Calculated properties

GGA-PBEsol run on AlNbWN3 (space group P-62m, #189) (remark: doubtful: it includes the strain energy of another functional's geometry) finished: energy of formation = -0.78 eV per atom
r²SCAN run on CdZnO2 (space group P3m1) finished: energy of formation = -1.37 eV per atom
optB88-vdW run on ordered Si2.5Ge0.5C2 (space group Imm2, #44) (remark: doubtful: it includes the strain energy of another functional's geometry) finished: energy of formation = 0.02 eV per atom
PET-OMAD-S (machine-learned potential) run on SiTa (space group I-4m2, #119) finished: energy of formation = 0.09 eV per atom